Simulation summary

Q: What does r²SCAN+rVV10 give for Sn_Sb in stibnite Sb2S3 (space group Pnma, No. 62) (4c site, 5-fold coordinated by sulfur, average site–S distance 2.70 Å)?
A: The nearest-neighbour distance d_NN of Sn (neighbour: S), charge +1 is 2.41 Å and the off-center displacement of Sn (charge state +1) is 0.53 Å.